Within r²SCAN, an O vacancy with 2 N in place of 2 O beside it near the interface of orthorhombic Hf0.5Zr0.5O2(100) on amorphous SiO2 (0.7 Å into the orthorhombic Hf0.5Zr0.5O2 from interface 1) (remark: one site in one model; a metastable level in HSE06; involves a charge at which two N have bonded as N2 or its anion; includes a wider rearrangement of the stack; its depth differs with its charge; the same calculation in HSE06 missed its lab check) is found to have a trap level Et(+6/+5) referenced to EV of orthorhombic Hf0.5Zr0.5O2 of 0.96 eV.